r2SCAN + dilute-defect thermodynamics predicts that $\mathrm{Zr_{Si}}$ in orthorhombic ZrSi (zirconium silicide) (Cmcm) (remark: not checked against measurements) has an effective (Arrhenius) formation energy at 300 °C (stoichiometric crystal) of 5.19 eV, an effective (Arrhenius) formation energy at 300 °C (0.2 at.% excess Si) of 8.48 eV and an effective (Arrhenius) formation energy at 300 °C (0.2 at.% excess Zr) of 0.65 eV.
PBE0-D3(BJ)//ωB97X-D3(BJ) gives the gas-phase dissociative ionization e⁻ + SiMe3(acac) → SiMe3 + acac⁺ (rearranged) + 2 e⁻ (acac: acetylacetonato) (remark: not checked against measurements) a thermochemical threshold energy at 0 K of 12.38 eV.
rev-vdW-DF2//r2SCAN+rVV10 predicts that the reaction S(surface) + O2(g) → 2 O(surface) + 1/2 S2(g) on monolayer MoS2, after replacing 8.6 S per nm² by 2 O each (1.40 nm² cell) (remark: not checked against measurements; a rebuilt layer, which a real surface needn't reach) has a mean reaction energy (from zero up to this coverage) of -1.67 eV.
optB88-vdW//rev-vdW-DF2 predicts that CH3CH(CH)NC(CH3)NCH(CH2)CH3 adsorbed on Co(0001) (remark: the same calculation in rev-vdW-DF2 missed its lab check) has a formation energy (against CH4(g), NH3(g) and H2(g)) of 6.75 eV.